the gas-phase ligand exchange RuF5 + BCl3 → RuClF4 + BCl2F
functional: ωB97X-D3(BJ)
Ru-Cl distance (new bond in the first product): 2.14 Å
Ru-Cl Mayer bond order (new bond in the first product): 1.23
Hirshfeld charge on the Ru in the first product: 0.91 e
B-F distance (new bond in the second product): 1.32 Å
B-F Mayer bond order (new bond in the second product): 1.27
Hirshfeld charge on the B in the second product: 0.25 e